Computed values

We ran HSE06+D3(BJ) on AlInGaAs₃ [P1, triclinic] (remark: doubtful: it includes the strain energy of another functional's geometry) and found that its mixing enthalpy with respect to Cc In₂GaAs₃ and Cc Al₂GaAs₃ is 1.126 meV per atom.